First-principles data

formula  symmetry  method  computed band gap [eV]
NiRhAl4  Cmmm  r²SCAN  0.00